Co2NiSi6 (Cmmm)
functional: DFT (LDA)
density of states N(E) averaged over approximately E_F ± 0.4 eV: 0.259 states/eV per atom

Zr2TiMoS8 (P2/m), on the lattice of Zr2TiMoSe8
functional: rev-vdW-DF2
density of states N(E) averaged over approximately E_F ± 0.4 eV: 0.413 states/eV per atom
spin polarisation in the vicinity of the Fermi level: 20.21 %
largest single-site spin moment (m_max): 0.783 μB

HfN3TiV (C2/c)
functional: LAK
density of states N(E) averaged over approximately E_F ± 0.4 eV: 0.330 states/eV per atom
spin polarisation in the vicinity of the Fermi level: 4.94 %
largest single-site spin moment (m_max): 1.901 μB

TaNbO4 (I41md)
functional: DFT-r2SCAN
density of states N(E) averaged over approximately E_F ± 0.4 eV: 0.406 states/eV per atom

spinel tricobalt tetrasulfide, -1% (001) biaxial strain
functional: DFT-PBE
density of states N(E) averaged over approximately E_F ± 0.4 eV: 0.649 states/eV per atom
elastic strain energy: 1.898 meV atom⁻¹
average in-plane stress (tensile positive): -2.120 GPa

Ru2CoNiSi8 (R3m), at 8 GPa
functional: DFT-PBE
density of states N(E) averaged over approximately E_F ± 0.4 eV: 0.336 states/eV per atom

As8B5Sc3 (Pm)
functional: DFT-r2SCAN
density of states N(E) averaged over approximately E_F ± 0.4 eV: 0.218 states/eV per atom

C4Hf2NbTa (P4mm)
functional: DFT-PBE
density of states N(E) averaged over approximately E_F ± 0.4 eV: 0.273 states/eV per atom

Hf6C5 (C2/m), +0.8% biaxial strain in the (001) plane
functional: DFT-PBEsol
density of states N(E) averaged over approximately E_F ± 0.4 eV: 0.232 states/eV per atom
elastic strain energy: 2.133 meV atom⁻¹
average in-plane stress (tensile positive): 3.613 GPa

NiSeSn (P213), -3% (111) biaxial strain
functional: DFT-PBE
density of states N(E) averaged over approximately E_F ± 0.4 eV: 0.348 states/eV per atom
elastic strain energy: 17.89 meV atom⁻¹
average in-plane stress (tensile positive): -5.252 GPa

S2SeSn2Te (P3m1), P3m1-type order, 30% pairs of dissimilar atoms
functional: PBE+D3(BJ)
density of states N(E) averaged over approximately E_F ± 0.4 eV: 0.255 states/eV per atom
energy difference ΔE with respect to the P3m1 arrangement having 40% dissimilar-atom pairs: 1.472 meV atom⁻¹

CuNi2O3 (C2/m)
functional: DFT-r2SCAN
density of states N(E) averaged over approximately E_F ± 0.4 eV: 0.391 states/eV per atom
spin polarisation in the vicinity of the Fermi level: -2.90 %
largest single-site spin moment (m_max): 1.512 μB

MoO9Te2 (P4/mmm)
functional: DFT-PBEsol
density of states N(E) averaged over approximately E_F ± 0.4 eV: 0.201 states/eV per atom

Ag6Co5Cu (P3m1)
functional: BLYP
density of states N(E) averaged over approximately E_F ± 0.4 eV: 0.773 states/eV per atom
spin polarisation in the vicinity of the Fermi level: -62.01 %
largest single-site spin moment (m_max): 1.765 μB

tungsten disulfide (P21/c)
functional: DFT-PBEsol
density of states N(E) averaged over approximately E_F ± 0.4 eV: 0.258 states/eV per atom

CoNi4Si10 (Immm), ε = +3% along [001], all other strain components zero
functional: PW91
density of states N(E) averaged over approximately E_F ± 0.4 eV: 0.260 states/eV per atom
elastic strain energy: 8.596 meV atom⁻¹
longitudinal stress in uniaxial tension (+) or compression (−): 6.529 GPa

HfN6Zr5 (P-6m2), [0001]–[1-100] shear strain: +1.5%
functional: DFT-PBEsol
density of states N(E) averaged over approximately E_F ± 0.4 eV: 0.261 states/eV per atom
elastic strain energy: 0.984 meV atom⁻¹
shear stress: 1.855 GPa

Ge4PbSi4Sn3 (Cm), ε = +1% along [010], all other strain components zero
functional: revTPSS
density of states N(E) averaged over approximately E_F ± 0.4 eV: 0.062 states/eV per atom

CHfN2Zr2 (P3m1)
functional: DFT-PBE
density of states N(E) averaged over approximately E_F ± 0.4 eV: 0.287 states/eV per atom

N6Nb4TaV (P-6), +1% uniaxial deformation along [1-100]
functional: DFT-r2SCAN
density of states N(E) averaged over approximately E_F ± 0.4 eV: 0.195 states/eV per atom
elastic strain energy: 1.320 meV atom⁻¹
longitudinal stress in uniaxial tension (+) or compression (−): 4.074 GPa

N3VW2 (R32), R32-type order, 58% pairs of dissimilar atoms
functional: DFT-PBE
density of states N(E) averaged over approximately E_F ± 0.4 eV: 0.484 states/eV per atom

SiSn3Se8 (Cmmm), at 1 GPa
functional: DFT-PBEsol
remark: doubtful
density of states N(E) averaged over approximately E_F ± 0.4 eV: 0.445 states/eV per atom

Nb4Ru8TaTi3 (P4mm), -0.5% (100) biaxial strain
functional: DFT-r2SCAN
density of states N(E) averaged over approximately E_F ± 0.4 eV: 0.723 states/eV per atom
average in-plane stress (tensile positive): -2.031 GPa

CN5Zr6 (C2/m), +1.5% (010) biaxial strain
functional: LDA (VWN)
density of states N(E) averaged over approximately E_F ± 0.4 eV: 0.307 states/eV per atom

Mo3S8Ti (P-6m2)
functional: r²SCAN+D3(BJ)
remark: doubtful: the average over energy may be far from the value at the Fermi level itself, and can even change the other way
density of states N(E) averaged over approximately E_F ± 0.4 eV: 0.114 states/eV per atom

klockmannite copper(II) selenide (P63/mmc), +2% uniaxial deformation along [0001]
functional: DFT (LDA)
density of states N(E) averaged over approximately E_F ± 0.4 eV: 0.324 states/eV per atom

orthorhombic GeMnNi (Pnma)
functional: optB88-vdW
density of states N(E) averaged over approximately E_F ± 0.4 eV: 0.527 states/eV per atom
spin polarisation in the vicinity of the Fermi level: -37.50 %
largest single-site spin moment (m_max): 2.974 μB

Cu5In3O4 (C2/m), under an applied pressure of 5 GPa
functional: DFT-PBE
density of states N(E) averaged over approximately E_F ± 0.4 eV: 0.143 states/eV per atom

Ag4Au3In5 (P3m1), +0.5% (0001) biaxial strain
functional: PBE+D3(BJ)
density of states N(E) averaged over approximately E_F ± 0.4 eV: 0.345 states/eV per atom
elastic strain energy: 0.374 meV atom⁻¹
average in-plane stress (tensile positive): 0.430 GPa

MoSe2Te2W (P21/m), +1.6% (001) biaxial strain
functional: DFT-PBE
density of states N(E) averaged over approximately E_F ± 0.4 eV: 0.324 states/eV per atom

LiCuPO4 (R-3)
functional: DFT-PBEsol
remark: not the ground state; doubtful
density of states N(E) averaged over approximately E_F ± 0.4 eV: 0.425 states/eV per atom

Ag5NiSn2 (Pmmn), -1.6% (100) biaxial strain
functional: DFT-PBEsol
density of states N(E) averaged over approximately E_F ± 0.4 eV: 0.385 states/eV per atom
elastic strain energy: 4.275 meV atom⁻¹
average in-plane stress (tensile positive): -2.634 GPa